* glassy Sb–Te–Se (24 at.% Sb, 44 at.% Te and 32 at.% Se): r²SCAN+rVV10 (remark: a learned potential made the glass; this method failed its lab check; its conductivities tend to be low) κ at 300 K in the Allen-Feldman model 0.153 W m⁻¹ K⁻¹, D_th at 300 K 0.126 mm²/s
* glassy aluminum lanthanum oxide (Al0.68La0.32O1.5): r²SCAN+rVV10 (remark: a learned potential made the glass) mass density 4.370 g cm⁻³, elastic modulus 94.615 GPa, average cation coordination 5.138, average bond length 2.103 Å, formation energy per atom -3.392 eV/atom
* glassy Si0.433C0.567:H (33 at.% H, ρ = 2.379 g/cm³): r²SCAN+rVV10 (remark: a learned potential made the glass; this method failed its lab check; its conductivities tend to be low) k_AF (T = 100 K) 0.414 W m⁻¹ K⁻¹, k_AF (T = 150 K) 0.643 W m⁻¹ K⁻¹, k_AF (T = 200 K) 0.809 W m⁻¹ K⁻¹, k_AF (T = 250 K) 0.929 W m⁻¹ K⁻¹, k_AF (T = 400 K) 1.13 W m⁻¹ K⁻¹, k_AF (T = 500 K) 1.20 W m⁻¹ K⁻¹
* glassy indium silicon oxide (Si/(In+Si) = 0.24): r²SCAN+rVV10 (remark: a learned potential made the glass) mass density 5.857 g cm⁻³, elastic modulus 97.364 GPa, average cation coordination 5.265, average bond length 2.059 Å, formation energy per atom -2.096 eV/atom
* glassy Sn–Ge–As–Te (6 at.% Sn, 30 at.% Ge, 5 at.% As and 59 at.% Te): r²SCAN with HSE06's shift (remark: a learned potential made the glass; this method failed a lab check: Tauc gap, between like materials) calculated E_g (Tauc) 0.343 eV
* glassy SiAlMgOx (Si:Al:Mg = 55:34:11): r²SCAN+rVV10 (remark: a learned potential made the glass) Cahill–Pohl κ_min at 300 K 1.1 W m⁻¹ K⁻¹, Cahill–Pohl κ_min in the high-temperature limit 1.4 W m⁻¹ K⁻¹, P-wave velocity V_P 6.44 km/s, v_T 3.63 km/s
* amorphous Ge40Sb21Te39: r²SCAN+rVV10 (remark: a learned potential made the glass) mass density 5.600 g cm⁻³, elastic modulus 29.978 GPa, mean number of nearest neighbours 3.120, average bond length 2.711 Å, formation energy per atom 0.084 eV/atom
* glassy hafnium barium oxide (Ba/(Hf+Ba) = 0.2): r²SCAN+rVV10 (remark: a learned potential made the glass) mass density 8.40 g cm⁻³